amorphous In-Ga-Zn oxide (In:Ga:Zn = 5:1:3), O atom (bonded to 3 In; 3.37 Å from the defect) at an O vacancy (charge 0; the missing O was bonded to 2 In and 2 Zn; nearest metals In at 1.4 Å, Zn at 1.8 Å, Zn at 2.6 Å, In at 2.6 Å and Zn at 3.1 Å) | DFT (r2SCAN) (remark: such values missed their lab check; a learned potential made the glass; the sign means little, as η is near 1) | quadrupole coupling C_Q of ¹⁷O: -3.93 MHz | field-gradient asymmetry η: 0.94
amorphous ternary oxide containing indium and zinc in a mole ratio of 1 to 5, Zn atom (neighbours O at 1.92, 1.98 and 2.00 Å; H at 1.71 Å; nearest metal Zn at 2.85 Å; 1.71 Å from the defect) at an O vacancy holding one H (charge +1; as H on metal; the missing O was bonded to 4 Zn; nearest metals Zn at 1.8 Å, Zn at 1.8 Å, Zn at 2.4 Å, Zn at 2.9 Å and Zn at 3.1 Å) | LAK on r2SCAN geometries (remark: such values missed their lab check; a learned potential made the glass) | quadrupole coupling C_Q of ⁶⁷Zn: -10.6 MHz | field-gradient asymmetry η: 0.72
gaseous [GaMe2(OH)]2 | PBE0-D3(BJ) | Ga-C distance (centre to ligand): 1.954 Å | Ga-O distance (centre to ligand): 1.972 Å | intrinsic atomic orbital charge on the central Ga: 1.01 e | Bader charge on the central Ga: 1.55 e | distance between the two central atoms: 2.961 Å
SiO$_{2}$ film on Si$_{3}$N$_{4}$, Si atom (bonded to 3 O at 1.62 to 1.67 Å and 1 Si at 2.35 Å; 1.4 Å from the defect's centre; 3.1 Å into the amorphous SiO2 from the interface) at an O vacancy (charge 0; 4.0 Å into the amorphous SiO2 from the interface) in a stack | PBEsol ΔSCF on HSE06 geometries (remark: atoms' shifts narrowly missed their lab check; one small model of the interface; the frozen core made Si's shifts 12% too large in test molecules) | core-level Si 2p binding-energy shift (relative to the same atom without the defect): -0.52 eV | initial-state part of the Si 2p shift (relative to the same atom without the defect): -0.11 eV | final-state (screening) part of the Si 2p shift (relative to the same atom without the defect): -0.41 eV
tantalum metal (Im$\bar{3}$m, cubic), [1$\bar{1}$0] step on the (110) surface, non-reconstructed, one atomic layer in height | LDA on rescaled PBEsol geometries (remark: not checked against measurements; not resolved from the numerical error) | step-step repulsion coefficient A (in an energy per length of A/w² for terraces of width w): 26 meV Å
LaF3(0001), ligand transfer F* + AlCl(CH3)2 → CH3* + AlFCl(CH3), which hands CH3 to a top La atom (originally bonded to 9 F), 1.33 nm² cell | RPBE//r2SCAN+rVV10 (remark: not checked against measurements) | adsorption energy before reaction (negative if bound): -0.65 eV | reaction energy (from the separated reactants to the separated products): 1.20 eV | reaction energy (from the separated reactants to the adsorbed products, before desorption): 1.28 eV | desorption energy of the gaseous product: -0.09 eV
reaction Sc(Me-amd)2* → Sc(CH3NC(CH3)NCH2)(Me-amd)* + H* on Al/Sc-terminated Al3Sc(111), Me-amd: N,N'-dimethylacetamidinate | harmonic transition-state theory on r2SCAN+rVV10//rev-vdW-DF2 (remark: the same calculation in rev-vdW-DF2 missed its lab check on barriers) | log10 of the forward rate constant in s⁻¹ (200 °C): 4.2 | log10 of the forward rate constant in s⁻¹ (300 °C): 5.7 | log10 of the forward rate constant in s⁻¹ (400 °C): 6.8 | log10 of the backward rate constant in s⁻¹ (300 °C, per site at unit coverages): 4.8
the gas-phase reaction Pd(allyl)(hfac) → Pd(allyl) + hfac, hfac: hexafluoroacetylacetonato | a collision-limit estimate on PBE0-D3(BJ) (remark: not checked against measurements) | log10 of an upper bound on the high-pressure rate constant in s⁻¹ (200 °C): -23.7 | log10 of an upper bound on the high-pressure rate constant in s⁻¹ (300 °C): -15.8 | log10 of an upper bound on the high-pressure rate constant in s⁻¹ (400 °C): -10.2
silicon-I, complex of interstitial C and a substitutional Sn atom, charge -1, spin 1/2, about Cs symmetry, nucleus: Si with 4 Si at 2.35 to 2.36 Å, 4.17 Å from the atom with the most spin | PBEsol on HSE06 geometries (remark: probably depends on the cell's size) | net spin on the atom (in its Voronoi cell): 0.004 electrons
monoclinic hafnium dioxide (P2$_{1}$/c, monoclinic), interstitial Au, spin-polarized, total moment 1 μB at charge state +2 and 0 μB at charge state +1 | DFT (r2SCAN) (remark: one charge is never the lowest (negative U); other motions may carry the capture; one vibration describes it poorly; such barriers missed their lab check, and real ones can be far lower) | Marcus capture barrier (electron capture at charge +2): 0.39 eV
amorphous InGaZnO$_{4}$ quenched at 270 K/ps, O atom (bonded to 3 In and 1 Zn; to 2 In and 1 Zn without the defect; 3.79 Å from the defect) at interstitial H (charge -1; as a hydroxyl; nearest metals Zn at 2.4 Å, Ga at 2.4 Å, Ga at 2.8 Å, Ga at 3.4 Å and Ga at 3.6 Å) | HSE06 on r2SCAN geometries (remark: such values missed their lab check; a learned potential made the glass; metals trap two of the electrons, and in HSE06 such forms are almost never as stable as charge +1; includes a lasting rearrangement of the glass) | quadrupole coupling C_Q of ¹⁷O: -1.03 MHz
pair of neutral H and V atoms in vacuum, lowest state identified, atoms colliding head-on, vs. initial relative kinetic energy | scalar-relativistic MP2 (remark: not checked against measurements) | distance of closest approach (at 1 eV): 1.129 Å | distance of closest approach (at 3 eV): 1.033 Å | distance of closest approach (at 10 eV): 0.848 Å | distance of closest approach (at 30 eV): 0.640 Å | distance of closest approach (at 100 eV): 0.4354 Å | distance of closest approach (at 300 eV): 0.2803 Å
the Σ11 (554)/(-1-18)[1-10] asymmetric tilt grain boundary in bcc W | LAK + Landauer transport (remark: the same calculation in r2SCAN missed its lab check) | specific resistance: 2.28 fΩ m² | mean electron reflection probability (incident from the (554) grain): 62.3 % | mean electron reflection probability (incident from the (-1-18) grain): 64.3 % | Landauer conductance per area: 0.2773 ×10¹⁵ S/m²
Langmuir–Hinshelwood step cyclo[C(CHC)CCHCHCH](a) + O(a) → cyclo[C(CHC)CCCHCH](a) + OH(a) over Rh(211) | harmonic transition-state theory on RPBE//rev-vdW-DF2 | log10 of the forward rate constant in s⁻¹ (200 °C, per site at unit coverages): -4.5 | log10 of the forward rate constant in s⁻¹ (300 °C, per site at unit coverages): -1.5 | log10 of the forward rate constant in s⁻¹ (400 °C, per site at unit coverages): 0.7 | log10 of the backward rate constant in s⁻¹ (300 °C, per site at unit coverages): -1.8
α-aluminium oxide, interstitial N, charge 0, spin 1/2, about C1 symmetry, nucleus: O with 4 Al at 1.81 to 2.04 Å, 3.3 Å from the atom with the most spin | hybrid DFT (HSE06) | net p spin on the atom (in its PAW sphere): 0.022 electrons
(0001) face of beta-Si$_{3}$N$_{4}$ carrying 6.0 NH$_{2}$ sites and 6.0 NH sites per nm², band of the rock of CH3 bonded to N (mixed with the rock of CH3 bonded to C; the lower in wavenumber of 2 such; 5 modes per cell) at the reacting site after the step N-H* + Hf(NEtMe)4 → N-Hf(NEtMe)3* + HNEtMe, A$_{cell}$ = 1.5 nm² | DFT-PBEsol (remark: not checked against measurements; the product may have lower forms) | infrared intensity (per cell, field normal to the surface): 2.9 km/mol
adsorbed MoO$_{3}$ on Mo(110) | RPBE//rev-vdW-DF2 (remark: the same calculation in rev-vdW-DF2 missed its lab check on binding energies; some starts fell apart, so it may be short-lived) | harmonic free energy of adsorption at 10 Pa (200 °C): -3.11 eV | harmonic free energy of adsorption at 10 Pa (300 °C): -2.83 eV | harmonic free energy of adsorption at 10 Pa (400 °C): -2.55 eV
interstitial O in non-crystalline In$_{2}$O$_{3}$, where at net charge 0 the defect is a peroxide dumbbell, its two O ends bound to In at 2.12/2.20 Å and 2.17/2.21 Å respectively | hybrid DFT (HSE06) (remark: a learned potential made the glass; not checked against measurements, and a related check on crystals missed; one site in one model) | transition level above valence band (0/-2): 1.81 eV
uncovered (111) face of iridium, surface Ir atom (bonded to 9 Ir, and to C of the adsorbate; 0.3 Å above the adsorbate-free surface's top heavy atom; one of 2 alike) beside reacted Mo(CO)6 (split into C4MoO4 (on Ir) and 2 × CO (on Ir)), surface concentration Γ = 0.98 nm⁻² | PBEsol ΔSCF on r2SCAN+rVV10 geometries (remark: its lab check passed, but had no case like this; other products may be lower) | core-level Ir 4f7/2 binding energy (from the Fermi level, calibrated to one measured line): 60.97 eV | core-level Ir 4f7/2 binding-energy shift (relative to the substrate's own line): 0.16 eV
CH$_{3}$CH* dissociation to CH$_{3}$C* + H* over ε-TaN(10$\bar{1}$1) with N termination | optB88-vdW//rev-vdW-DF2 (remark: not checked against measurements) | reaction energy (each species adsorbed separately): -0.72 eV
amorphous indium gallium zinc oxide with an atomic ratio of In:Ga:Zn = 1:1:4, Zn atom (bonded to 4 O at 1.93 to 2.01 Å) (the higher in coupling of 2 such), undefected host, quenched structure no. 1 | LAK on r2SCAN geometries (remark: such values missed their lab check; a learned potential made the glass) | quadrupole coupling C_Q of ⁶⁷Zn: 16.7 MHz
HfSiO4 (I41/amd), Si on Hf's site next to interstitial H, charge -1, C1 symmetry, local vibrational mode: the 4th highest of 4, mainly a stretch of O-Si, in a phonon gap | DFT (r2SCAN) | share of the mode's kinetic energy (on an O 1.72 Å from the defect's Si): 0.41 | share of the mode's kinetic energy (on the defect's Si): 0.21 | share of the mode's kinetic energy (on a nearby Si): 0.04 | share of the mode's kinetic energy (on the defect's H): 0.02 | share of the mode's kinetic energy (on an O 1.66 Å from the defect's Si): 0.02 | angle of the motion from the c axis (for the defect's Si): 45 degrees
zb-ZnO:Mg with Mg on 75% of cation sites, zero stress, one Mg$_{36}$Zn$_{12}$O$_{48}$ special quasirandom structure (SQS) | r2SCAN+rVV10 (remark: not checked against measurements) | energy relative to the wurtzite phase: 52.6 meV per formula unit
tantalum arsenide (I4$_{1}$md, tetragonal), free-standing wire, 0.6 nm across and running along [110],, wire stoichiometry Ta$_{4}$As$_{4}$, 8 atoms in the 1D unit cell, temperature 300 K, axial current flow | DFT (r2SCAN) (remark: not checked against measurements; partly reconstructed from the ideal cut) | ballistic conductance (Fermi level shifted by -0.2 eV): 2.97 G₀ | ballistic conductance (Fermi level shifted by -0.1 eV): 3.00 G₀ | ballistic conductance (Fermi level shifted by +0.1 eV): 3.00 G₀ | ballistic conductance (Fermi level shifted by +0.2 eV): 2.98 G₀